Zn2Pd6B in Fm-3m, no. 225 was studied in PET-MAD-S 1.6 (machine-learned potential), where its polycrystalline longitudinal elastic wave velocity vl equals 4.698 km s⁻¹, its aggregate shear-wave velocity VS equals 2.375 km s⁻¹ and its Debye temperature (elastic) equals 328.4 K. MgCd in R-3m, no. 166 was studied in DFT-r2SCAN, where its polycrystalline longitudinal elastic wave velocity vl equals 3.625 km s⁻¹, its aggregate shear-wave velocity VS equals 1.766 km s⁻¹ and its Debye temperature (elastic) equals 211.8 K. Within PET-OMat-S (machine-learned potential), CsCl-type iron rhodium is found to have a polycrystalline longitudinal elastic wave velocity vl of 5.118 km s⁻¹, an aggregate shear-wave velocity VS of 2.258 km s⁻¹ and a Debye temperature (elastic) of 318.4 K. NbMn2Ga in Fm-3m (on the lattice of MoMn2Ga) was studied in MACE-MPA-0 (machine-learned potential), where its polycrystalline longitudinal elastic wave velocity vl equals 6.687 km s⁻¹, its aggregate shear-wave velocity VS equals 3.619 km s⁻¹ and its Debye temperature (elastic) equals 509.0 K. Within SevenNet-0 (machine-learned potential), VTaFe4 in F-43m is found to have a polycrystalline longitudinal elastic wave velocity vl of 4.739 km s⁻¹, an aggregate shear-wave velocity VS of 2.365 km s⁻¹ and a Debye temperature (elastic) of 344.1 K. Within DFT-PBEsol, Cr2Ni2AgAu3 in Fmmm, no. 69 (on the lattice of Cr2Pd2AgAu3) is found to have a polycrystalline longitudinal elastic wave velocity vl of 3.698 km s⁻¹, an aggregate shear-wave velocity VS of 1.869 km s⁻¹ and a Debye temperature (elastic) of 249.7 K. CaNiBr6 in R-3 was studied in DFT-PBEsol (remark: doubtful: two programs disagree under PBEsol), where its polycrystalline longitudinal elastic wave velocity vl equals 3.127 km s⁻¹. Within DFT-r2SCAN, MoAg7 in I4/mmm, no. 139 (remark: not the ground state) is found to have a polycrystalline longitudinal elastic wave velocity vl of 3.756 km s⁻¹, an aggregate shear-wave velocity VS of 1.754 km s⁻¹ and a Debye temperature (elastic) of 225.8 K. barium hexaboride in Pm-3m, no. 221 was studied in PET-OMat-S (machine-learned potential), where its polycrystalline longitudinal elastic wave velocity vl equals 8.282 km s⁻¹, its aggregate shear-wave velocity VS equals 5.414 km s⁻¹ and its Debye temperature (elastic) equals 790.3 K. In the lab, it shows a Debye temperature of 824 K. Nb4Mn4Ni4Zn3Ga in P-43m, no. 215 was studied in MACE-MPA-0 (machine-learned potential), where its polycrystalline longitudinal elastic wave velocity vl equals 5.117 km s⁻¹, its aggregate shear-wave velocity VS equals 2.395 km s⁻¹ and its Debye temperature (elastic) equals 334.8 K. Within PET-OMat-S (machine-learned potential), W4NiGaS8 in F-43m is found to have a polycrystalline longitudinal elastic wave velocity vl of 4.274 km s⁻¹, an aggregate shear-wave velocity VS of 1.608 km s⁻¹ and a Debye temperature (elastic) of 209.2 K. Within DFT-r2SCAN, TaRhCo4 in F-43m, no. 216 (remark: doubtful) is found to have a polycrystalline longitudinal elastic wave velocity vl of 5.434 km s⁻¹, an aggregate shear-wave velocity VS of 2.687 km s⁻¹ and a Debye temperature (elastic) of 388.9 K. Ir7In in Fm-3m, no. 225 was studied in MACE-MPA-0 (machine-learned potential), where its polycrystalline longitudinal elastic wave velocity vl equals 5.213 km s⁻¹, its aggregate shear-wave velocity VS equals 2.831 km s⁻¹ and its Debye temperature (elastic) equals 381.8 K. Within DFT-HSE06, MgNi2Al in Fm-3m, no. 225 is found to have a polycrystalline longitudinal elastic wave velocity vl of 5.761 km s⁻¹, an aggregate shear-wave velocity VS of 2.703 km s⁻¹ and a Debye temperature (elastic) of 389.3 K. Within PET-MAD-S 1.6 (machine-learned potential), Sr2Au6Sn in Fm-3m is found to have a polycrystalline longitudinal elastic wave velocity vl of 2.672 km s⁻¹, an aggregate shear-wave velocity VS of 0.953 km s⁻¹ and a Debye temperature (elastic) of 111.9 K. Within DFT-r2SCAN, TiFePd2 in I4/mmm, no. 139 (remark: doubtful) is found to have a polycrystalline longitudinal elastic wave velocity vl of 5.529 km s⁻¹, an aggregate shear-wave velocity VS of 2.929 km s⁻¹ and a Debye temperature (elastic) of 401.1 K. Within SevenNet-0 (machine-learned potential), Ti3PtO in Pm-3m is found to have a polycrystalline longitudinal elastic wave velocity vl of 4.992 km s⁻¹, an aggregate shear-wave velocity VS of 1.852 km s⁻¹ and a Debye temperature (elastic) of 261.1 K. Within SevenNet-0 (machine-learned potential), Zn6TiO8 in Fm-3m, no. 225 is found to have a polycrystalline longitudinal elastic wave velocity vl of 5.704 km s⁻¹, an aggregate shear-wave velocity VS of 2.474 km s⁻¹ and a Debye temperature (elastic) of 376.3 K. Within DFT-r2SCAN, FeCo2Ni in P4/mmm, no. 123 (on the lattice of WCo2Ni) is found to have a polycrystalline longitudinal elastic wave velocity vl of 5.374 km s⁻¹, an aggregate shear-wave velocity VS of 2.637 km s⁻¹ and a Debye temperature (elastic) of 391.8 K. Pd3Mg7 in Im-3m, no. 229 was studied in PET-OMat-S (machine-learned potential), where its polycrystalline longitudinal elastic wave velocity vl equals 4.521 km s⁻¹, its aggregate shear-wave velocity VS equals 2.122 km s⁻¹ and its Debye temperature (elastic) equals 260.6 K. Within PET-OMat-S (machine-learned potential), Rh7Ag in Fm-3m, no. 225 is found to have a polycrystalline longitudinal elastic wave velocity vl of 5.508 km s⁻¹, an aggregate shear-wave velocity VS of 3.076 km s⁻¹ and a Debye temperature (elastic) of 418.9 K. Within PET-OMat-S (machine-learned potential), La3Ag3Sb4 in I-43d, no. 220 is found to have a polycrystalline longitudinal elastic wave velocity vl of 3.789 km s⁻¹, an aggregate shear-wave velocity VS of 2.109 km s⁻¹ and a Debye temperature (elastic) of 233.3 K. Within DFT-PBEsol, ScMo2AlIn3 in Cmmm, no. 65 (Cmmm order with 50% unlike pairs) is found to have a polycrystalline longitudinal elastic wave velocity vl of 5.248 km s⁻¹, an aggregate shear-wave velocity VS of 2.865 km s⁻¹ and a Debye temperature (elastic) of 358.1 K. IrRuZnGa in F-43m was studied in PET-OMat-S (machine-learned potential), where its polycrystalline longitudinal elastic wave velocity vl equals 4.998 km s⁻¹, its aggregate shear-wave velocity VS equals 2.606 km s⁻¹ and its Debye temperature (elastic) equals 360.6 K.